Calculated properties

* MgZn2Te3 [#36], neutral Mg-on-Zn antisite (site 1 of 2), 24-atom cell: DD-r²SCANH computed widest gap near the Fermi level 2.809 eV, computed gap between filled and empty levels 2.809 eV
* GaBP2 (11-20) [#156], 7.0 Å film: hybrid DFT (HSE06) surface energy 0.47 J/m²
* Ca2MgSe3 (100) [#71], 8.1 Å film: DFT (LDA) electron affinity 3.60 eV
* Ni5ZnP [#123], C-on-P substitution, 1 in 4: DFT (r2SCAN) density of states within about 0.4 eV of the Fermi level 0.921 states/eV per atom
* Ba2IrPt3Ge4 [#115]: TM density of states within about 0.4 eV of the Fermi level 0.560 states/eV per atom
* MgV5Ru6, thin film exposing the (001) face, about 13 Å thick ({110} on the underlying cubic axes), with Ni for the outermost Ru: DFT (r2SCAN) density of states within about 0.2 eV of the Fermi level 0.907 states/eV per atom, spin polarisation near the Fermi level 37.26 %, largest spin moment on one atom 2.081 μB
* LiCaCoH6 (110) [#216], 7.1 Å film: hybrid DFT (HSE06) electron affinity 2.31 eV
* WMoS2Se2 [Pmc21], sheet, 2 layers: HSE12 ionization potential 5.76 eV